Calculated properties

## ordered Hf0.8Zr0.2Co in P4/mmm, #123, (101) surface, d_slab = 9.2 Å
r2SCAN meta-GGA results
magnetization M: 0.4 μ_B/atom